Computed values

1. hydrogenated amorphous silicon carbonitride (SiCN:H) with 39% H (modelled as Si36N22C28H54), reaction Si-N + H2O → Si-OH + H-N of one molecule with one Si-N bond, at one 1.75 Å bond picked for a low transition state, with the attacked Si bonded to 1 H and 3 N, and the leaving N to 3 Si at angles of 113° and 122° to the bond, in the product: r2SCAN+rVV10 (remark: the glass is a bond-switching model) Si–N distance (attacked atom to leaving atom) 3.20 Å, d(Si–O) between the attacked atom and the O from the molecule 1.63 Å, distance of the transferred hydrogen atom from the molecule's oxygen atom 3.04 Å, distance between the leaving N and the transferred H 1.03 Å